First-principles data

amorphous indium-zinc oxide (1:1 In:Zn), O atom (bonded to 3 In and 1 Zn; 3.19 Å from the defect) at an O vacancy holding two H (charge 0; as two H on metals; the missing O was bonded to 2 In and 1 Zn; nearest metals Zn at 1.9 Å, In at 2.0 Å, In at 2.1 Å, In at 3.1 Å and In at 3.4 Å)
functional: LAK on r2SCAN geometries
remark: such values missed their lab check; a learned potential made the glass; includes a lasting rearrangement of the glass
oxygen-17 quadrupolar coupling C_Q: 2.35 MHz

rutile TiO2 with 1 Al_Ti and 1 H_i per 8-f.u. cell, lowest-energy configuration found, (110) film epitaxially strained to IrO2, space group P1, ideal rutile axes with a ≤ b, single domain at 0 K and constant strain
functional: r2SCAN+rVV10 with PBEsol's Born charges and ε∞
remark: this method missed its lab check; the cell is polar, so this may be a frozen ferroelectric's response; undoped rutile TiO2 comes out much too soft
effective dielectric constant perpendicular to the film plane over a ±1 MV/cm field range: 91.6
change in out-of-plane polarization from 0 to 1 MV/cm, for the stiffer sign of the field: 7.33 μC cm⁻²
volumetric energy storage density (ESD) at 1 MV/cm across the film thickness in the stiffer bias polarity: 3.56 J/cm³

TiO2:Lu,Ta (α-PbO2 type, 1 Lu_Ti + 1 Ta_Ti per 8 f.u.), fully optimized lattice, most stable atomic arrangement found
functional: DFT (LDA)
remark: the same calculation in r2SCAN+rVV10 missed its lab check; functionals give different forms of the α-PbO2-type cell; these methods wrongly put other TiO2 phases below rutile; the α-PbO2-type cell's phonons weren't tested
relative energy (rutile = 0): -84.1 meV per formula unit

the reaction H2* → 2 H* on Ni/Si-terminated NiSi(111) precovered with 2.6 Si per nm², 1.16 nm² cell
functional: RPBE//rev-vdW-DF2
remark: it binds differently on the clean surface
transition-state destabilisation relative to the clean surface, both energies referenced to the gas (positive = less stable): 0.34 eV

amorphous Al2O3 with 7.2 OH per nm², reaction O-H* + HfCp2Cl2 → O-Hf(C5H5)2Cl* + HCl (HfCp2Cl2 = dichlorobis(cyclopentadienyl)hafnium), 1.11 nm² cell
functional: r2SCAN+rVV10
remark: one patch of a glass that a learned potential made; the slab has a lower form
final-state (FS) bond length of the new Hf–O bond: 1.89 Å

C49 ZrSi2, (001) single crystal, transport along [100], fully diffuse surface scattering (p = 0)
functional: r2SCAN + a Boltzmann size-effect model
remark: not checked against measurements; its bulk resistivity comes from a calculation that missed its lab check
electrical resistivity as a 5 nm thin film at 295 K: 42.4 micro-ohm cm
electrical resistivity as a 10 nm thin film at 295 K: 29.5 micro-ohm cm
electrical resistivity as a 20 nm thin film at 295 K: 22.0 micro-ohm cm

Li + O system (two neutral atoms in free space), ΔE = E_pair − ΣE_atom, lowest electronic state identified
functional: scalar-relativistic ωB97M-V
remark: not checked against measurements
interaction energy at a separation of 0.6 Å: 40.17 eV
interaction energy at a separation of 0.7 Å: 26.38 eV
interaction energy at a separation of 0.8 Å: 16.51 eV
interaction energy at a separation of 0.9 Å: 8.961 eV
interaction energy at a separation of 1 Å: 3.883 eV
interaction energy at a separation of 1.1 Å: 0.652 eV

gas-phase ligand exchange Rh(acac)3 + AlH3 → RhH(acac)2 + AlH2(acac), acac: acetylacetonate
functional: transition-state theory with Eckart tunneling on ωB97M-V//ωB97X-D3(BJ)
remark: not checked against measurements
log10 k at 100 °C (high-pressure limit, k in cm³ molecule⁻¹ s⁻¹): -18.6
log10 k at 200 °C (high-pressure limit, k in cm³ molecule⁻¹ s⁻¹): -17.4
log10 k at 300 °C (high-pressure limit, k in cm³ molecule⁻¹ s⁻¹): -16.6
log10 k at 400 °C (high-pressure limit, k in cm³ molecule⁻¹ s⁻¹): -16.0